Hf4Mo (R-3m) | PET-OMat-S (machine-learned potential) | G<sub>H</sub>: 40.78 GPa | E<sub>Hill</sub>: 109.2 GPa | C11: 175.6 GPa | C12: 93.38 GPa | C13: 74.28 GPa | C33: 178.5 GPa
CaCdHP (P6<sub>3</sub>mc, hexagonal) | WC | theoretical smallest direct gap: 1.361 eV
Co<sub>4</sub>Pd (R-3m, rhombohedral), ferromagnetic | DFT-r2SCAN (remark: doubtful: it includes the strain energy of another functional's geometry) | formation energy: 0.1 eV atom⁻¹
Cl<sub>6</sub>Fr<sub>2</sub>Te (Fm-3m, cubic), (110)-plane biaxial strain: +2.4% | DFT-r2SCAN | median photon energy hν for optical transitions: 7.228 eV | strain-induced change in total energy: 1.867 meV per atom | ⟨σ<sub>∥</sub>⟩ (tension positive): 0.484 GPa
Ca<sub>2</sub>FeO<sub>6</sub>Ta (P4/mmm, tetragonal) | DFT-HSE06 | largest atomic spin magnetic moment: 4.256 Bohr magnetons
CdHg<sub>2</sub>STe<sub>2</sub> (I-4m2, tetragonal) | PET-MAD-S 1.6 (machine-learned potential) | formation energy: -0.3 eV atom⁻¹
CIN (R3m, rhombohedral) | r2SCAN+D3(BJ) | directionally averaged hole effective mass (harmonic mean): 2.353 m0
F<sub>6</sub>MnTi (P-1, triclinic), (010)-plane biaxial strain: -1% | DFT-PBEsol (remark: doubtful) | electron effective mass: 3.10 m0